Calculations on GeSiAs2 (space group Cm, No. 8) with r2SCAN yield a density of 2.48 g/cc, an energy relative to competing phases of 42 meV per atom and an E_coh per atom of 3.61 eV/atom.
Calculations on RaNiO3 (space group Pnma, No. 62) with r²SCAN+U yield a density of 6.26 g/cc and an energy relative to competing phases of 332 meV per atom.